Within optB88-vdW, Ca2Ag3 (Immm) (remark: doubtful: it includes the strain energy of another functional's geometry) is found to have a formation energy of -0.37 eV/atom. Within GGA-PBEsol, trigonal Sc$_2$SSeH$_2$ (P$\bar{3}$m1) is found to have a lowest optical phonon at the zone centre (negative if imaginary) of 155.8 cm⁻¹.